At the non-SCC DFTB (tight binding) level, alpha-quartz silicon dioxide (P3<sub>2</sub>21) (biaxially strained by +2% in the (0001) plane, cell otherwise fixed) shows a ΔE vs. the undeformed cell of 2.236 meV atom⁻¹ and a ⟨σ<sub>∥</sub>⟩ (tension positive) of 1.402 GPa. At the PET-OMAD-S+D3(BJ) (machine-learned potential) level, rhombohedral BeHgZn2S4 (R3m) (+1.5% axial strain in the [1-100] direction) shows a ΔE vs. the undeformed cell of 0.962 meV atom⁻¹ and a σ (uniaxial, tension positive) of 1.116 GPa.